Computed values

Compound, Space group, System, Functional, Remark, Result, measured
Cs₂H₂Te, C2/c, -1% biaxial strain in the (010) plane, DFT (LDA), -, calculated lowest direct bandgap 2.682 eV, -
CS₂, Pbcn, at 1.5 GPa, HSE06+D3(BJ), -, calculated lowest direct bandgap 3.491 eV, -
Ag₂ZnSiSe₂Te₂, C2, +2% uniaxial strain along [100], DFT-HSE06, -, calculated lowest direct bandgap 1.201 eV, -
Ba2Ag2Te2Se, C2/m, -, DFT-HSE06, -, calculated lowest direct bandgap 1.976 eV, -
SrTiO₃, Amm2, on the lattice of BaTiO3, DFT-HSE06, -, calculated lowest direct bandgap 4.436 eV; hole conductivity effective mass (directional harmonic mean) 1.279 m0, "unstrained SrTiO3 (cubic perovskite): smallest direct gap 3.75 eV (298 K, Gamma-Gamma)"
Al2Te3, I41md, on the lattice of Ga2Te3, DFT-HSE06, -, calculated lowest direct bandgap 2.600 eV, "unstrained Al2Te3 (hexagonal, P63mc): band gap 2.2 eV"
LiIrSi₂O₆, R3, -, DFT-HSE06, -, calculated lowest direct bandgap 4.711 eV; hole conductivity effective mass (directional harmonic mean) 2.777 m0, -
SrPb₅Se₆, C2/m, on the lattice of SrCa5Se6, HSE12, -, calculated lowest direct bandgap 1.309 eV, -
C₂₆H₁₈N₄Ni, Cmc2₁, at 1 GPa, TASK, -, calculated lowest direct bandgap 1.655 eV, -
KBa₂O₆I, R3̄, -0.8% uniaxial strain along [11-20], HSE12s, "doubtful: the cells may differ in a second way, such as a distortion that only some of them made, so their differences needn't come from the stated change", calculated lowest direct bandgap 5.536 eV, -
C₂₀H₂₈S₄, P1̄, -, HSE06+D3, -, calculated lowest direct bandgap 2.294 eV; hole conductivity effective mass (directional harmonic mean) 1.658 m0, -
Pb3Nb2O8, R-3m, -, PBEsol0, -, calculated lowest direct bandgap 5.005 eV, -
Ba₄Hf₃TiO₁₂, Amm2, -, DFT-HSE06, -, calculated lowest direct bandgap 4.626 eV, -
Mg₂HfO₄, C2/m, -, mTASK, -, calculated lowest direct bandgap 6.232 eV, -
In₃AlSb₂As₂, P3m1, -, DFT-HSE06, -, calculated lowest direct bandgap 0.180 eV, -
Cd2B2SiO7, P-421m, -, DD-r²SCANH, -, calculated lowest direct bandgap 6.409 eV, -
In₃GaTeSe₃, R3m, -, HSE06+D3, -, calculated lowest direct bandgap 0.887 eV, -
C₂₂H₁₉NOSe, P1, at 1 GPa, HISS, -, calculated lowest direct bandgap 3.477 eV, -
Ga₂ClBr₅, Pm, -, PBEsol+D3(BJ), -, calculated lowest direct bandgap 3.442 eV, -
In₄Al₂P₃Sb₂As, R3, -2.25% biaxial strain in the (10-10) plane, PBEsol0, -, calculated lowest direct bandgap 1.085 eV, -
CsLiTlBi, R3m, -, DFT-HSE06, -, calculated lowest direct bandgap 1.078 eV, -
C₃H₉ClSn, P2₁/m, -, DD-r²SCANH, -, calculated lowest direct bandgap 8.100 eV, -
Pb₃Sn₂CdTe₆, C2/m, at 0.5 GPa, DFT-r2SCAN, -, calculated lowest direct bandgap 0.793 eV, -
Ca2Ti2SnO8, C2/m, +3% uniaxial strain along [001], DD-RSH-CAM, -, calculated lowest direct bandgap 6.505 eV, -